Simulation summary

Within r2SCAN, TlInBi2O8 (space group C2/m) (remark: doubtful: the cell and its end members may not have kept one structure) is found to have an InBiO4–TlBiO4 mixing energy (Cmcm endmembers as reference) of 97.99 meV per atom.